First-principles data

amorphous InGaZnO4 cooled from the melt at 3 K/ps, metal with a share of the trapped electrons at an O vacancy holding one H (charge -1; with two electrons trapped on metals) by HSE06 ΔSCF on r2SCAN geometries (remark: not checked against measurements; a learned potential made the glass; most sites may ionize in a larger cell; some sites include a lasting rearrangement of the glass; most sites are probably less stable than at charge +1) → 1σ spread of the Ga 2p core-level binding-energy shift over 14 sites where that atom is Ga 0.23 eV
amorphous multicomponent oxide with In, Ga and Zn cations in a mole ratio of 1:3:2, nearest metal to an H on metal at interstitial H (charge -1) by r2SCAN ΔSCF (remark: not checked against measurements; a learned potential made the glass; some sites include a lasting rearrangement of the glass; most sites probably have a lower form) → 1σ spread of the Ga 2p core-level binding-energy shift over 6 sites where that atom is Ga 0.29 eV, 1σ spread of the In 3d core-level binding-energy shift over 4 sites where that atom is In 0.36 eV